{"compound": "Ag3Rh3Co6Al4", "space_group": "Cm", "method": "HSE06 hybrid DFT", "calculated E_gap [eV]": 0.0}
{"compound": "CaCu6Si2", "space_group": "P4/mmm", "system": "Sb-on-Si substitution, 1-in-8 replacement", "method": "HSE06 hybrid DFT", "N(E) within ~0.4 eV of EF [states/eV per atom]": 0.230}